Computed values

compound	space group	system	theory	remark	result	lab value
iron monosilicide	Fm-3m	-	DFT-PBE	not the ground state	ΔHf 0.3 eV atom⁻¹	FeSi (FeSi type, P213): formation enthalpy -19.2 kcal/mol, or -0.416 eV/atom
Cu5NiSn2	Pmm2	+2.4% uniaxial deformation along [001], cell otherwise fixed	DFT-r2SCAN	-	average nearest-neighbor distance 2.608 angstrom; minimum first-shell coordination distance d_min of Cu 2.565 angstrom; distance from Cu to its farthest first-shell neighbor 3.069 angstrom	-